Calculated properties

At the r2SCAN level, SnSi3CGe3 [Pmm2] (-2.4% biaxial strain in the (001) plane) shows an average volume per atom of 19 Å³/atom.